Computed values

When the (110) face of Li4O5U (I4/m) (18.9 Å film) is calculated with PET-OMat-S (machine-learned potential), the surface formation energy is 0.46 J/m2.
We ran HISS on the (100) face of Fe2Ge2Yb (I4/mmm) (7.7 Å film) (remark: doubtful: it includes the strain energy of another functional's geometry) and found that its surface formation energy is 1.07 J/m2.